Computed values

[r2SCAN] Re₂GaC in C2/m, monoclinic: minimum Re–neighbor distance d_min = 2.123 Å